Computed values

With r2SCAN+rVV10, we obtain for Al(111) with Mn in a quarter of its top layer (remark: the added element's arrangement is assumed) a workfunction of 4.1 eV. With LDA on rescaled PBEsol geometries, we obtain for the Ni (1 1 1) surface (space group Fm-3m) (unreconstructed) (remark: not checked against measurements) a workfunction of 5.5 eV. Experiment gives it a work function of 5.2 eV ((111) face).